First-principles data

Compound  Symmetry  Method  Mean Bader charge on lanthanum atoms [e]  Mean Bader charge on ruthenium atoms [e]  Mean Bader charge on rhodium atoms [e]  Mean Bader charge on arsenic atoms [e]
RhRuLaAs₂  I-4m2, No. 119  r2SCAN  1.55  -0.21  -0.39  -0.48